AlB2-type ZrB2, Mg interstitial (Mg_i) by DFT (r2SCAN) => net spin moment change of the simulation cell after inserting one magnesium atom 0.00 Bohr magnetons